{"compound": "TcF₆", "space_group": "R-3, No. 148", "system": "at 1 GPa", "method": "rVV10", "calculated electronic band gap [eV]": 0.00}
{"compound": "Cu7Sn3", "space_group": "C2/m", "system": "+3% uniaxial strain along [001], other dimensions held", "method": "vdW-DF2", "calculated electronic band gap [eV]": 0.00}
{"compound": "AsAt₃", "space_group": "R-3, No. 148", "method": "DD-r2SCANH", "calculated electronic band gap [eV]": 2.08}
{"compound": "BeZn₂Se₂Te", "space_group": "P3m1, No. 156", "system": "+0.75% biaxial strain in the (10-10) plane", "method": "DD-r2SCANH", "calculated electronic band gap [eV]": 1.84}
{"compound": "NaAg₃HfTe₄", "space_group": "P-43m, No. 215", "system": "+2.4% uniaxial strain along [001], other dimensions held", "method": "r²SCAN", "calculated electronic band gap [eV]": 1.92}
{"compound": "BaMg₂P₂O₈", "space_group": "P-3, No. 147", "system": "-1% biaxial strain in the (0001) plane", "method": "HSE03", "calculated electronic band gap [eV]": 6.45}
{"compound": "Pt₂Si₃", "space_group": "P6₃/mmc, No. 194", "system": "+1% biaxial strain in the (10-10) plane", "method": "HSE06", "calculated electronic band gap [eV]": 0.00}
{"compound": "MgZn₂Cl₆", "space_group": "C2/m, No. 12", "method": "LDA", "calculated electronic band gap [eV]": 4.44}
{"compound": "B2 ReAl", "system": "on the lattice of MnAl", "method": "PBEsol", "calculated electronic band gap [eV]": 0.00}
{"compound": "Ca₂Ag₂PbSn₃", "space_group": "Cm, No. 8", "system": "at 0.5 GPa", "method": "SOGGA", "calculated electronic band gap [eV]": 0.00}
{"compound": "C₁₀H₁₂N₂", "space_group": "P2₁/c, No. 14", "system": "at 0.5 GPa", "method": "evGW@r2SCAN", "calculated electronic band gap [eV]": 6.93}
{"compound": "GeH3Cl", "space_group": "Cmc21", "system": "at 3 GPa", "method": "GLLB-SC", "calculated electronic band gap [eV]": 7.35}